Simulation summary

compound, space group, method, largest atomic moment [μB], magnetisation [T], size of the spin polarisation at Fermi level [%], lead of parallel spins over the best other order [meV per magnetic atom]
rhenium aluminum germanide (Re2Al3Ge), "Amm2, no. 38", r2SCAN, 0.27, 0.09, 62, 5.8